First-principles data

formula & symmetry & system & theory & remark & γ$_{surf}$ [J m-2] \\
\hline
fluorite-type PtAl$_{2}$(311) slab & Fm-3m & 3.6 Å film & HSE06 & doubtful: it includes the strain energy of another functional's geometry & 1.79 \\
Rb2NaMnF6 & I4/mmm & (100) surface, 8.8 Å film & PBEsol & - & 0.38 \\
Ti$_{3}$IrO(110) slab & Cmcm & 11.4 Å film & HSE12s & doubtful: it includes the strain energy of another functional's geometry & 2.34 \\
Pd$_{2}$InSb(001) slab & P2$_{1}$/c & 9.2 Å film & PET-MAD-S 1.6 (machine-learned potential) & - & 1.16 \\
K2PbSeTe & P21/m & (010) surface, 6.8 Å film & PBEsol & - & 0.25 \\
Ti$_{4}$MnCo$_{5}$(110) slab & P4/mmm & 6.2 Å film & PBEsol & - & 2.19 \\
HfVGe(100) slab & P4/nmm & 7.3 Å film & PBEsol & - & 2.63 \\
Pd2B & Pnnm & (010) surface, 12.7 Å film & r2SCAN+SOC & doubtful: it includes the strain energy of another functional's geometry & 1.71 \\